Computed values

r2SCAN predicts that SrLaRu2Si2 (No. 99) has an incompressibility of 48 GPa.

r2SCAN predicts that TmRuSi (No. 62) has an incompressibility of 148 GPa.